| Formula | Symmetry | Functional | Optical absorption edge at 1 μm⁻¹ (direct transitions only) [eV] | Theoretical blueshift of the absorption onset from the bandgap [eV] | Optical absorption edge at 10 μm⁻¹ (direct transitions only) [eV] | Direct optical absorption coefficient α at λ = 589 nm [per μm] | Photovoltaic efficiency limit of a 0.5 μm film from direct optical transitions [%] |
|---|---|---|---|---|---|---|---|
| AgMg2F5 | Cmcm | r²SCAN shifted to the HSE06 gap | 5.55 | 1.27 | 8.10 | 0.00 | 0.0 |